Calculated properties

Compound & Case & Functional & Remark & Electric quadrupole coupling constant C_Q of the O-17 nucleus [MHz] \\
\hline
amorphous InGaZnO4 (cooled at 270 K/ps) & O atom (bonded to 1 In, 1 Ga and 2 Zn; 3.02 Å from the defect) at interstitial H (charge +1; as a hydroxyl; nearest metals Zn at 2.5 Å, Zn at 2.5 Å, In at 2.7 Å, Ga at 3.0 Å and Ga at 3.0 Å) & LAK on r²SCAN geometries & such values missed their lab check; a learned potential made the glass & 2.41 \\